Relaxed structures from a DFT study of an O vacancy near the interface of amorphous SiO2 on β-Ga2O3(-201)

They can include metastable forms and reference structures, such as a clean host or a free molecule. Learned potentials proposed many of the starting structures, and made any amorphous part.

A reaction's end (Ga60HO155Si33, charge +1), relaxed in r2SCAN:
249
Lattice="10.5862 0 0 0.3246 10.5813 0 0 0 27.0751" pbc="T T T"
Ga 4.091 6.827 0.303
Ga 7.988 0.587 0.377
Ga 10.255 2.883 0.649
Ga 1.753 4.754 0.699
O 9.775 1.099 0.849
O 3.506 5.158 0.855
O 5.813 7.165 0.91
O 8.044 9.387 0.9
O 1.416 3.021 1.136
O 8.969 6.532 1.061
O 2.068 0.322 1.226
Ga 6.37 8.831 1.318
O 10.76 8.879 1.272
O 6.937 1.629 1.426
O 3.028 7.987 1.395
O 4.108 2.372 1.491
O 6.287 4.469 1.475
O 5.129 10.102 1.533
O 9.065 3.848 1.595
O 0.833 5.958 1.718
Ga 4.549 4.081 2.228
Ga 0.142 0.068 2.284
Ga 5.309 1.204 2.348
Ga 7.433 3.227 2.317
Ga 6.572 6.099 2.341
Ga 9.029 8.443 2.272
Ga 2.466 2.083 2.416
Ga 1.474 7.534 2.44
Ga 3.515 9.599 2.419
Ga 9.687 5.447 2.546
O 7.192 7.988 2.983
O 0.781 1.507 3.331
O 1.698 9.3 3.342
O 9.517 10.037 3.275
O 2.97 3.667 3.42
O 5.073 5.668 3.409
O 10.031 7.273 3.43
O 3.475 0.731 3.47
O 5.774 2.864 3.47
O 7.947 5.305 3.464
O 6.35 0.094 3.657
O 8.517 2.268 3.68
O 4.519 8.533 3.695
O 10.697 4.372 3.77
O 2.303 6.532 3.822
Ga 8.024 0.589 4.175
Ga 10.219 2.664 4.212
Ga 1.831 4.808 4.245
Ga 4.034 6.863 4.275
Ga 6.183 9.033 4.259
Ga 1.53 9.402 5.23
Ga 3.39 0.922 5.309
Ga 5.576 3.065 5.274
Ga 7.763 5.194 5.298
Ga 9.925 7.298 5.291
O 5.069 1.395 5.889
O 7.262 3.533 5.897
O 9.437 5.641 5.933
O 1.008 7.76 5.89
O 3.197 9.827 5.872
O 0.041 0.011 6.036
O 8.72 8.483 6.023
O 7.875 0.687 6.065
O 2.233 2.127 6.091
O 10.074 2.78 6.092
O 4.415 4.24 6.092
O 1.655 4.907 6.12
O 6.577 6.384 6.053
O 3.846 7.019 6.128
O 6.008 9.142 6.091
Ga 9.382 10.02 7.046
Ga 6.08 0.34 7.113
Ga 0.677 1.54 7.095
Ga 8.289 2.42 7.086
Ga 2.873 3.652 7.119
Ga 10.495 4.525 7.113
Ga 5.031 5.771 7.106
Ga 2.063 6.651 7.098
Ga 7.19 7.898 7.099
Ga 4.225 8.781 7.123
O 9.474 1.178 8.13
O 3.25 5.405 8.134
O 5.456 7.539 8.123
O 2.678 8.175 8.134
O 7.601 9.645 8.092
O 4.85 10.332 8.128
O 6.749 1.849 8.177
O 1.081 3.297 8.17
O 8.947 3.915 8.172
O 0.512 6.064 8.176
O 1.683 0.48 8.339
O 6.057 4.705 8.341
O 10.383 8.943 8.296
O 3.887 2.601 8.384
O 8.204 6.816 8.374
Ga 1.503 9.378 8.842
Ga 7.755 5.1 8.856
Ga 9.913 7.269 8.854
Ga 3.367 0.926 8.962
Ga 5.569 3.037 8.961
Ga 7.405 9.807 9.924
Ga 9.311 1.309 9.986
Ga 0.93 3.408 10.037
Ga 3.069 5.538 9.979
Ga 5.264 7.665 9.967
O 4.768 5.979 10.497
O 9.11 10.201 10.487
O 0.387 1.761 10.613
O 2.592 3.89 10.635
O 6.976 8.114 10.563
O 4.171 8.923 10.659
O 1.313 9.428 10.689
O 5.965 0.347 10.802
O 3.142 1.143 10.785
O 5.514 3.219 10.826
O 7.634 5.11 10.751
O 1.951 6.776 10.787
O 9.724 7.365 10.751
O 10.316 4.559 10.952
O 8.188 2.314 11.111
Ga 7.91 6.824 11.511
Ga 10.253 9.18 11.595
Ga 0.42 6.174 11.736
Ga 2.694 8.372 11.709
Ga 5.674 4.88 11.793
Ga 1.481 0.71 11.901
Ga 6.456 1.821 11.927
Ga 8.747 3.942 11.904
Ga 4.651 10.462 11.926
Ga 3.567 2.779 11.982
H 8.71 8.877 12.513
O 6.35 6.41 12.628
O 10.386 0.133 12.677
O 2.931 9.996 12.679
O 4.797 1.57 12.775
O 1.944 2.295 12.934
O 4.174 4.394 12.862
O 8.991 6.056 12.912
O 0.59 7.894 12.854
O 1.388 5.168 13.021
O 3.623 7.281 12.984
O 7.005 3.696 13.134
O 5.706 9.344 13.1
O 7.495 0.717 13.342
O 9.692 3.021 13.346
Ga 7.479 9.493 13.388
Ga 9.223 1.253 13.457
Ga 3.078 5.677 13.579
Ga 0.853 3.531 13.72
Ga 5.36 7.623 13.658
Si 8.445 6.599 14.403
O 7.45 7.894 14.388
Si 0.552 7.908 14.492
Si 6.991 3.909 14.784
O 1.662 6.878 15.045
O 0.88 9.409 14.963
O 7.817 5.284 15.127
O 9.775 7.254 15.091
O 0.747 4.192 15.431
O 4.89 7.243 15.364
O 9.344 0.579 15.47
O 7.658 2.581 15.473
O 5.516 4.026 15.463
O 3.149 5.186 15.622
Si 1.508 5.503 15.935
Si 0.546 10.51 16.082
O 1.214 1.188 16.267
Si 8.114 1.325 16.365
O 3.27 2.83 16.395
Si 4.202 4.141 16.381
Si 4.898 8.052 16.722
O 6.934 0.332 16.833
O 3.955 9.4 16.78
O 6.434 8.486 17.096
Si 2.175 2.05 17.291
O 0.958 5.943 17.356
O 0.432 9.669 17.434
O 8.945 1.75 17.662
O 4.499 4.616 17.903
O 4.277 7.18 17.958
Si 6.802 9.79 17.97
O 3.09 1.09 18.182
O 8.08 4.145 18.154
Si 3.849 10.134 18.238
O 1.333 2.978 18.32
Si 10.767 6.293 18.738
O 9.147 6.427 18.674
Si 8.46 2.737 18.844
Si 4.877 5.945 18.798
O 6.481 6.151 18.802
O 5.406 10.138 18.774
Si 0.99 9.261 18.915
O 8.04 9.54 18.988
Si 7.902 5.47 19.082
O 2.587 9.482 19.054
O 0.745 7.705 19.228
O 7.097 2.164 19.515
Si 0.64 3.474 19.719
O 0.56 5.089 19.731
O 9.732 2.851 19.821
O 10.574 10.129 19.856
O 4.289 5.931 20.304
Si 9.021 9.804 20.269
O 7.915 4.968 20.616
Si 6.936 1.551 21.025
O 8.097 0.447 21.109
O 1.408 3.067 21.052
O 5.479 0.886 21.241
O 9.115 8.553 21.292
O 3.308 10.285 21.707
Si 4.386 5.608 21.916
O 7.315 2.741 22.042
Si 7.298 4.36 21.995
Si 4.137 0.814 22.15
O 5.735 4.743 22.114
O 3.546 2.299 22.173
Si 2.343 3.341 22.34
O 3.033 4.802 22.32
O 0.885 8.79 22.533
Si 9.824 8.656 22.76
Si 2.162 9.783 22.813
O 4.509 6.885 22.909
O 8.26 4.921 23.153
O 1.189 0.593 23.289
O 9.278 10.007 23.489
O 9.309 7.346 23.564
O 4.57 0.497 23.673
O 1.473 3.1 23.713
O 3.064 9.196 24.014
Si 8.26 6.219 24.122
O 6.72 6.629 24.245
Si 0.923 1.724 24.39
Si 5.21 7.175 24.38
Si 4.406 9.893 24.641
O 9.929 1.601 24.74
O 5.522 8.754 24.664
Si 8.999 0.24 24.887
O 8.712 5.797 25.599
O 4.268 6.662 25.576
O 7.679 0.718 25.658
O 1.667 1.422 25.814
O 9.929 9.689 25.903
O 4.081 10.476 26.119
O 0.235 7.216 26.317
O 1.806 9.364 26.335
Si 2.257 0.163 26.667
O 10.7 4.623 26.72
Si 0.372 8.77 26.693
Si 9.779 6.032 26.764

A reaction's end (Ga60HO155Si33, charge +1), relaxed in r2SCAN:
249
Lattice="10.5862 0 0 0.3246 10.5813 0 0 0 27.0751" pbc="T T T"
Ga 4.09 6.846 0.3
Ga 7.989 0.61 0.371
Ga 10.259 2.903 0.643
Ga 1.754 4.774 0.695
O 9.778 1.12 0.842
O 3.506 5.179 0.858
O 5.814 7.188 0.901
O 8.045 9.41 0.894
O 1.419 3.042 1.134
O 8.964 6.548 1.054
O 2.068 0.337 1.223
Ga 6.371 8.854 1.309
O 10.757 8.896 1.266
O 6.941 1.653 1.421
O 3.03 8.008 1.389
O 4.109 2.397 1.487
O 6.288 4.494 1.468
O 5.131 10.126 1.526
O 9.07 3.87 1.588
O 0.832 5.983 1.706
Ga 4.551 4.106 2.224
Ga 0.146 0.09 2.278
Ga 5.312 1.228 2.34
Ga 7.437 3.253 2.309
Ga 6.576 6.124 2.333
Ga 9.03 8.468 2.267
Ga 2.468 2.108 2.415
Ga 1.475 7.556 2.433
Ga 3.517 9.621 2.412
Ga 9.691 5.471 2.54
O 7.193 8.012 2.975
O 0.783 1.53 3.327
O 1.7 9.323 3.334
O 9.519 10.063 3.267
O 2.975 3.689 3.424
O 5.076 5.694 3.405
O 10.035 7.297 3.423
O 3.478 0.755 3.464
O 5.777 2.891 3.463
O 7.951 5.33 3.456
O 6.351 0.12 3.649
O 8.521 2.298 3.673
O 4.521 8.557 3.688
O 10.705 4.398 3.763
O 2.305 6.554 3.815
Ga 8.026 0.618 4.161
Ga 10.223 2.693 4.206
Ga 1.836 4.832 4.249
Ga 6.185 9.057 4.249
Ga 4.035 6.888 4.272
Ga 1.539 9.427 5.221
Ga 3.399 0.952 5.302
Ga 5.58 3.1 5.264
Ga 7.769 5.228 5.291
Ga 9.935 7.322 5.285
O 5.077 1.43 5.883
O 7.265 3.568 5.888
O 9.445 5.666 5.925
O 1.014 7.79 5.886
O 3.203 9.859 5.865
O 0.053 0.042 6.021
O 7.884 0.724 6.05
O 6.58 6.418 6.038
O 8.727 8.513 6.004
O 2.248 2.157 6.091
O 10.083 2.817 6.088
O 4.423 4.271 6.092
O 1.663 4.937 6.124
O 3.842 7.049 6.123
O 6.012 9.174 6.08
Ga 9.392 10.045 7.019
Ga 6.089 0.374 7.095
Ga 0.694 1.567 7.082
Ga 8.296 2.463 7.069
Ga 2.884 3.683 7.124
Ga 10.499 4.561 7.12
Ga 5.041 5.803 7.1
Ga 2.067 6.685 7.104
Ga 7.197 7.93 7.086
Ga 4.225 8.815 7.116
O 9.492 1.212 8.094
O 3.264 5.435 8.136
O 5.452 7.566 8.1
O 2.678 8.217 8.137
O 7.613 9.689 8.064
O 4.861 10.364 8.122
O 6.772 1.878 8.179
O 1.094 3.329 8.168
O 8.944 3.95 8.184
O 0.513 6.106 8.171
O 1.687 0.508 8.348
O 6.072 4.741 8.342
O 8.22 6.851 8.346
O 10.381 8.985 8.298
O 3.904 2.63 8.394
Ga 7.762 5.154 8.881
Ga 9.915 7.31 8.864
Ga 1.498 9.41 8.868
Ga 3.378 0.952 8.972
Ga 5.59 3.069 8.964
Ga 9.353 1.342 9.922
Ga 5.266 7.699 9.941
Ga 7.388 9.881 9.885
Ga 0.953 3.443 10.031
Ga 3.113 5.558 9.981
O 4.802 6.014 10.508
O 6.978 8.164 10.469
O 9.097 10.266 10.49
O 0.4 1.799 10.614
O 2.619 3.915 10.636
O 1.986 6.814 10.747
O 4.189 8.959 10.66
O 1.278 9.445 10.72
O 5.957 0.416 10.787
O 3.139 1.163 10.792
O 5.594 3.27 10.829
O 7.648 5.223 10.78
O 9.734 7.398 10.768
O 10.351 4.635 10.894
O 8.328 2.344 11.203
Ga 7.922 6.994 11.582
Ga 0.486 6.208 11.699
Ga 2.692 8.414 11.681
Ga 10.178 9.195 11.679
Ga 5.712 4.937 11.824
Ga 1.499 0.712 11.906
Ga 8.787 4.123 11.906
Ga 4.683 10.485 11.948
Ga 6.416 1.886 11.97
Ga 3.539 2.821 12.011
O 10.39 0.187 12.681
O 6.372 6.497 12.661
O 2.962 10.009 12.69
O 4.755 1.61 12.788
Ga 9.138 1.457 12.898
O 1.931 2.316 12.938
O 4.188 4.445 12.866
O 8.966 5.997 12.944
O 3.611 7.314 12.949
O 0.585 7.864 12.865
O 1.413 5.179 13.004
Ga 7.712 9.483 12.986
O 5.846 9.383 13.099
O 7.489 0.777 13.206
O 6.963 3.688 13.15
O 9.69 3.154 13.319
Ga 3.085 5.719 13.609
Ga 5.318 7.715 13.602
Ga 0.855 3.555 13.734
Si 8.534 6.402 14.489
Si 0.592 7.845 14.502
O 7.494 7.695 14.665
Si 6.992 3.778 14.812
O 1.748 6.835 15.034
O 0.896 9.339 14.967
O 9.868 7.086 15.124
O 7.901 5.096 15.192
O 4.861 7.278 15.306
O 7.643 2.436 15.447
O 0.769 4.197 15.448
O 5.526 3.937 15.509
O 9.27 0.33 15.617
H 7.291 7.956 15.597
O 3.19 5.138 15.676
Si 1.558 5.481 15.97
Si 0.496 10.403 16.116
O 1.165 1.095 16.321
Si 8.106 1.198 16.371
O 3.242 2.759 16.426
Si 4.205 4.049 16.42
Si 4.839 8.019 16.7
O 3.908 9.359 16.807
O 6.854 0.307 16.891
O 6.413 8.448 17.032
Si 2.141 1.965 17.314
O 1.003 5.958 17.379
O 0.501 9.493 17.441
O 8.897 1.703 17.674
O 4.515 4.534 17.94
O 4.269 7.1 17.914
Si 6.771 9.737 17.983
O 8.079 4.123 18.149
O 3.071 1.024 18.221
O 1.306 2.907 18.336
Si 3.817 10.066 18.282
O 9.153 6.399 18.652
Si 8.426 2.703 18.835
Si 4.888 5.892 18.788
O 6.488 6.135 18.77
Si 10.773 6.25 18.757
O 5.376 10.008 18.806
Si 0.993 9.173 18.952
O 8.015 9.452 18.983
Si 7.905 5.446 19.073
O 2.589 9.4 19.121
O 0.746 7.631 19.332
O 7.048 2.173 19.515
Si 0.604 3.407 19.725
O 0.53 5.021 19.722
O 9.691 2.802 19.83
O 10.553 10.081 19.832
O 4.309 5.92 20.296
Si 9.001 9.766 20.253
O 7.898 4.962 20.613
Si 6.918 1.541 21.017
O 8.075 0.429 21.061
O 1.376 3.02 21.064
O 5.465 0.87 21.241
O 9.092 8.537 21.302
O 3.291 10.282 21.709
Si 4.381 5.59 21.908
O 7.315 2.722 22.041
Si 7.29 4.343 21.993
Si 4.123 0.808 22.149
O 5.725 4.718 22.119
O 3.54 2.295 22.169
Si 2.328 3.329 22.331
O 3.015 4.793 22.286
O 0.866 8.793 22.537
Si 9.805 8.657 22.765
Si 2.148 9.779 22.816
O 4.499 6.865 22.905
O 8.252 4.917 23.147
O 1.184 0.591 23.299
O 9.258 10.017 23.482
O 9.291 7.35 23.575
O 4.556 0.493 23.673
O 1.471 3.102 23.715
O 3.053 9.185 24.012
Si 8.248 6.212 24.121
O 6.706 6.614 24.248
Si 0.917 1.729 24.391
Si 5.198 7.166 24.374
Si 4.395 9.884 24.636
O 9.922 1.61 24.734
O 5.513 8.746 24.651
Si 8.988 0.253 24.879
O 8.704 5.789 25.597
O 4.254 6.664 25.573
O 7.671 0.734 25.653
O 1.662 1.433 25.816
O 9.92 9.703 25.895
O 4.074 10.471 26.114
O 10.807 7.231 26.306
O 1.796 9.375 26.33
Si 2.252 0.171 26.663
O 10.703 4.638 26.715
Si 0.361 8.784 26.687
Si 9.772 6.043 26.759

A reaction's end (Ga60HO155Si33, charge +1), relaxed in r2SCAN:
249
Lattice="10.5862 0 0 0.3246 10.5813 0 0 0 27.0751" pbc="T T T"
Ga 4.087 6.835 0.3
Ga 7.987 0.6 0.371
Ga 10.254 2.895 0.644
Ga 1.751 4.765 0.695
O 9.773 1.113 0.845
O 3.503 5.168 0.859
O 5.81 7.178 0.903
O 8.042 9.4 0.893
O 1.413 3.033 1.135
O 8.967 6.548 1.058
O 2.062 0.329 1.222
Ga 6.367 8.844 1.308
O 10.76 8.887 1.268
O 6.935 1.644 1.418
O 3.026 7.997 1.391
O 4.103 2.386 1.484
O 6.281 4.487 1.468
O 5.125 10.114 1.524
O 9.062 3.866 1.583
O 0.831 5.973 1.71
Ga 4.546 4.095 2.224
Ga 0.144 0.078 2.277
Ga 5.306 1.218 2.337
Ga 7.431 3.245 2.306
Ga 6.567 6.116 2.336
Ga 9.029 8.452 2.262
Ga 2.463 2.096 2.413
Ga 1.474 7.545 2.438
Ga 3.513 9.609 2.413
Ga 9.687 5.461 2.542
O 7.19 8.002 2.975
O 0.78 1.516 3.327
O 1.698 9.31 3.341
O 9.516 10.049 3.264
O 2.97 3.677 3.423
O 5.07 5.684 3.41
O 10.033 7.285 3.426
O 3.472 0.742 3.461
O 5.771 2.882 3.458
O 7.945 5.323 3.454
O 6.346 0.109 3.644
O 8.519 2.287 3.666
O 4.516 8.544 3.69
O 10.701 4.385 3.76
O 2.3 6.545 3.824
Ga 8.023 0.605 4.15
Ga 10.221 2.679 4.204
Ga 1.832 4.819 4.249
Ga 6.18 9.047 4.248
Ga 4.032 6.878 4.282
Ga 1.54 9.412 5.23
Ga 3.387 0.941 5.298
Ga 5.564 3.097 5.259
Ga 7.758 5.22 5.287
Ga 9.931 7.305 5.286
O 5.066 1.422 5.867
O 7.256 3.556 5.873
O 9.436 5.65 5.923
O 1.002 7.781 5.9
O 3.204 9.846 5.871
O 0.053 0.022 6.036
O 7.884 0.703 6.039
O 6.567 6.407 6.036
O 8.732 8.496 6.019
O 2.236 2.141 6.09
O 10.08 2.795 6.082
O 4.408 4.266 6.087
O 1.652 4.924 6.122
O 3.833 7.047 6.134
O 6.016 9.166 6.079
Ga 8.29 2.443 7.04
Ga 9.397 10.03 7.026
Ga 6.084 0.365 7.064
Ga 0.695 1.547 7.097
Ga 2.873 3.668 7.124
Ga 10.498 4.543 7.114
Ga 5.027 5.793 7.108
Ga 2.056 6.679 7.112
Ga 7.19 7.911 7.084
Ga 4.208 8.806 7.139
O 9.482 1.199 8.094
O 6.759 1.865 8.148
O 3.248 5.428 8.132
O 5.448 7.564 8.11
O 7.618 9.678 8.058
O 4.876 10.349 8.131
O 1.091 3.314 8.168
O 8.949 3.917 8.17
O 0.502 6.094 8.171
O 2.648 8.216 8.154
O 6.066 4.716 8.322
O 8.213 6.83 8.343
O 1.69 0.482 8.361
O 3.895 2.606 8.378
O 10.339 9.008 8.376
Ga 7.76 5.119 8.856
Ga 9.908 7.297 8.869
Ga 1.478 9.403 8.935
Ga 3.381 0.933 8.984
Ga 5.579 3.047 8.956
Ga 7.258 9.879 9.829
Ga 9.31 1.533 9.89
Ga 0.975 3.43 10.042
Ga 3.079 5.572 9.976
Ga 5.252 7.698 9.961
O 4.777 6.011 10.472
O 6.982 8.167 10.479
O 0.386 1.793 10.593
O 2.626 3.921 10.634
O 4.164 8.965 10.648
O 8.967 10.438 10.58
O 5.913 0.459 10.737
O 7.645 5.183 10.734
O 3.133 1.166 10.799
O 5.501 3.266 10.817
O 1.973 6.817 10.782
O 9.736 7.369 10.763
O 1.224 9.448 10.786
O 10.361 4.586 10.937
O 8.171 2.478 11
H 8.283 0.237 11.426
Ga 7.938 6.9 11.505
Ga 0.463 6.18 11.728
Ga 2.705 8.406 11.736
Ga 5.681 4.93 11.768
Ga 1.488 0.71 11.899
Ga 6.461 1.913 11.935
Ga 8.774 4.034 11.912
Ga 10.16 9.137 11.853
Ga 3.579 2.806 11.991
Ga 4.704 10.483 11.971
O 6.378 6.449 12.585
O 10.42 0.197 12.735
O 2.978 10.021 12.702
O 4.813 1.605 12.79
O 1.956 2.318 12.92
O 4.203 4.434 12.866
O 9.007 5.96 12.899
O 0.639 7.841 12.906
O 1.442 5.197 13.031
O 3.685 7.326 12.982
O 5.897 9.361 13.019
O 7.614 0.704 13.05
O 6.988 3.671 13.12
Ga 7.77 9.309 13.113
O 9.71 3.068 13.345
Ga 9.254 1.307 13.549
Ga 3.131 5.731 13.603
Ga 0.882 3.562 13.709
Ga 5.453 7.692 13.654
Si 8.473 6.51 14.398
O 7.521 7.827 14.364
Si 0.573 7.835 14.541
Si 6.981 3.846 14.77
O 0.848 9.352 14.991
O 7.824 5.202 15.122
O 1.731 6.861 15.096
O 9.823 7.109 15.107
O 4.914 7.252 15.332
O 7.654 2.481 15.4
O 0.786 4.178 15.438
O 9.322 0.532 15.486
O 5.528 3.946 15.491
O 3.192 5.156 15.661
Si 1.555 5.472 15.967
Si 0.529 10.463 16.102
O 1.195 1.144 16.281
Si 8.089 1.276 16.378
O 3.264 2.783 16.41
Si 4.215 4.081 16.407
Si 4.901 8.021 16.713
O 3.949 9.363 16.794
O 6.904 0.311 16.87
O 6.43 8.452 17.115
Si 2.162 2.008 17.3
O 0.988 5.91 17.384
O 0.414 9.63 17.456
O 8.928 1.736 17.655
O 4.521 4.55 17.93
O 4.272 7.116 17.922
Si 6.785 9.753 17.994
O 3.072 1.046 18.196
O 8.078 4.123 18.153
O 1.323 2.944 18.323
Si 3.836 10.091 18.253
O 9.15 6.4 18.666
Si 8.451 2.716 18.847
Si 4.88 5.906 18.794
O 6.482 6.129 18.806
Si 10.77 6.259 18.75
O 5.389 10.091 18.8
Si 0.978 9.225 18.937
O 8.03 9.511 19.005
Si 7.904 5.449 19.081
O 2.577 9.437 19.069
O 0.734 7.671 19.257
O 7.089 2.148 19.518
Si 0.632 3.439 19.724
O 0.544 5.052 19.745
O 9.726 2.813 19.824
O 10.566 10.103 19.873
O 4.286 5.921 20.298
Si 9.011 9.784 20.283
O 7.921 4.948 20.616
Si 6.929 1.539 21.03
O 8.088 0.434 21.114
O 1.409 3.033 21.053
O 5.47 0.877 21.239
O 9.102 8.535 21.308
O 3.297 10.281 21.709
Si 4.381 5.599 21.911
O 7.308 2.729 22.046
Si 7.295 4.348 21.996
O 5.733 4.736 22.109
Si 4.131 0.804 22.151
O 3.547 2.291 22.191
Si 2.34 3.33 22.34
O 3.026 4.793 22.308
O 0.876 8.784 22.542
Si 9.816 8.647 22.772
Si 2.155 9.777 22.817
O 4.502 6.874 22.908
O 8.254 4.914 23.155
O 1.186 0.587 23.297
O 9.269 10.003 23.492
O 9.301 7.34 23.579
O 4.576 0.478 23.669
O 1.465 3.099 23.711
O 3.061 9.186 24.014
Si 8.25 6.209 24.127
O 6.709 6.616 24.247
Si 0.915 1.725 24.389
Si 5.2 7.163 24.381
Si 4.402 9.883 24.642
O 9.92 1.605 24.732
O 5.514 8.74 24.676
Si 8.991 0.246 24.884
O 8.701 5.789 25.605
O 4.255 6.649 25.574
O 7.671 0.726 25.653
O 1.657 1.429 25.816
O 9.925 9.702 25.905
O 4.074 10.481 26.113
O 0.224 7.225 26.307
O 1.802 9.368 26.329
Si 2.251 0.168 26.663
O 10.701 4.633 26.716
Si 0.367 8.778 26.689
Si 9.774 6.04 26.762
